Simulation summary

At the PBEsol level, LiCr2N3 in Imm2 shows a rigidity modulus of 54 GPa and a tensile modulus of 142 GPa.
At the r2SCAN level, Nb3B in Cmcm, orthorhombic shows a rigidity modulus of 59.8 GPa and a tensile modulus of 163 GPa.
At the r2SCAN+U level, MoCrFeO6 in P2_1/c, monoclinic shows a rigidity modulus of 64 GPa and a tensile modulus of 170 GPa.
At the r2SCAN level, Fe3VScLu in Cmc2_1, orthorhombic shows a rigidity modulus of 61 GPa and a tensile modulus of 152 GPa.
At the r2SCAN level, Al3GaPd3Fe in R3m, rhombohedral shows a rigidity modulus of 52 GPa and a tensile modulus of 141 GPa.
At the r2SCAN level, TiSc3N4 in Cmmm, orthorhombic shows a rigidity modulus of 183 GPa and a tensile modulus of 436 GPa.
According to r2SCAN+U, MgW2O6 in Pmn21 has a rigidity modulus of 82 GPa and a tensile modulus of 206 GPa.
At the r2SCAN level, Rh6RuCoFe8 in Pm-3m, cubic shows a rigidity modulus of 101 GPa and a tensile modulus of 261 GPa.
According to r2SCAN+rVV10, FeVS2 in C2/c has a rigidity modulus of 58 GPa and a tensile modulus of 146 GPa.
At the r2SCAN level, Ir2Sc2FeNa3O9 in P6_3/mmc, hexagonal shows a rigidity modulus of 75 GPa and a tensile modulus of 190 GPa.
According to r2SCAN, Fe2CaSi2 in I4/mmm, tetragonal has a rigidity modulus of 67 GPa and a tensile modulus of 162 GPa.
According to r2SCAN, Be2SnF8 in Pbam has a rigidity modulus of 15 GPa and a tensile modulus of 38 GPa.
According to r2SCAN+rVV10, Hg3Tl2PoTe3 in P-1, triclinic has a rigidity modulus of 12 GPa and a tensile modulus of 31 GPa.
At the r2SCAN level, GaFe2Rb3O6 in P2_1, monoclinic shows a rigidity modulus of 26 GPa and a tensile modulus of 69 GPa.
According to r2SCAN, cubic cobalt monogermanide has a rigidity modulus of 84 GPa and a tensile modulus of 213 GPa.
At the r2SCAN+rVV10 level, MnGeTe2 in Pmn2_1, orthorhombic shows a rigidity modulus of 13 GPa and a tensile modulus of 33 GPa.
At the r2SCAN+U level, TiFe6Ni5O16 in P2/m, monoclinic shows a rigidity modulus of 74 GPa and a tensile modulus of 197 GPa.
At the PBEsol level, OsBaO3 in P6_3/mmc, hexagonal shows a rigidity modulus of 49 GPa and a tensile modulus of 133 GPa.
According to r2SCAN, Ta2Fe6C in I4/mmm has a rigidity modulus of 83 GPa and a tensile modulus of 219 GPa.
According to r2SCAN, V9Mn12InGa2 in I4/mmm has a rigidity modulus of 80 GPa and a tensile modulus of 188 GPa.
At the r2SCAN level, VPdSi in Pnma shows a rigidity modulus of 86 GPa and a tensile modulus of 219 GPa.
According to r2SCAN+rVV10, SnSrSe2 in P4/mmm, tetragonal has a rigidity modulus of 28 GPa and a tensile modulus of 70 GPa.
At the r2SCAN level, RuCo9Y7Ca3C10 in P2, monoclinic shows a rigidity modulus of 62 GPa and a tensile modulus of 158 GPa.
At the r2SCAN level, titania in I-42d, tetragonal shows a rigidity modulus of 24 GPa and a tensile modulus of 67 GPa. In experiments on TiO2 (phase not stated), the shear modulus is 112 GPa (298 K, isotropic average from single-crystal elastic constants). In experiments on TiO2 (tetragonal), the Young's modulus is 287 GPa (polycrystal, 293 K).